With DFT-PBE, we obtain for titanium monosilicide (Cmmm) a unit-cell edge length a of 3.657 angstrom, a lattice constant b of 4.181 angstrom, a c-axis length of 3.811 angstrom, a calculated density of 4.329 g/cm3 and a mean NN distance of 2.641 angstrom. In the lab, TiSi (FeB type, Pnma) shows a density of 4.34 g/cm³.

With DFT-PBEsol, we obtain for a 2D sheet of germanium monosulfide a unit-cell edge length a of 3.742 angstrom, a mean NN distance of 2.374 angstrom and a geometric thickness (center to center of the outermost atoms) of 2.412 angstrom.

Calculations on Ge₈Si₇C (Cm) (pressure: 4 GPa) with DFT (LDA) yield a unit-cell edge length a of 12.42 angstrom, a lattice constant b of 3.752 angstrom, a c-axis length of 13.02 angstrom, a calculated density of 4.392 g/cm3, a mean NN distance of 2.236 angstrom and a minimum distance from Ge to its nearest neighbors of 2.012 angstrom.

With DFT-PBE, we obtain for SnGeSiO₆ (P2) a unit-cell edge length a of 5.397 angstrom, a lattice constant b of 6.036 angstrom, a c-axis length of 5.537 angstrom, a calculated density of 3.297 g/cm3, a mean NN distance of 1.702 angstrom and a lattice angle β of the conventional cell of 118.3 °.

With DFT-PBE, we obtain for BaLa3Sb3S (P-6m2) a unit-cell edge length a of 5.515 angstrom, a c-axis length of 12.18 angstrom, a calculated density of 4.926 g/cm3, a mean NN distance of 3.060 angstrom, a minimum distance from S to its nearest neighbors of 2.851 angstrom and a longest S bond length in the first coordination shell of 3.184 angstrom.

With PBE+D3(BJ), we obtain for ordered W₀.₅Mo₀.₅S₂ (P-3m1) a unit-cell edge length a of 3.152 angstrom, a c-axis length of 24.23 angstrom, a calculated density of 6.500 g/cm3 and a mean NN distance of 2.404 angstrom.

With DFT-PBEsol, we obtain for Au₂AgIn (P3m1) a unit-cell edge length a of 3.007 angstrom, a c-axis length of 9.272 angstrom, a calculated density of 14.10 g/cm3 and a mean NN distance of 2.874 angstrom.

Calculations on ordered Hf₀.₇₅Zr₀.₂₅O₂ (P-4m2) (biaxially strained by +0.8% in the (110) plane) with DFT (LDA) yield a unit-cell edge length a of 3.544 angstrom, a c-axis length of 10.25 angstrom, a calculated density of 9.732 g/cm3, a mean NN distance of 2.056 angstrom, a minimum distance from Hf to its nearest neighbors of 2.053 angstrom and a longest Hf bond length in the first coordination shell of 2.332 angstrom.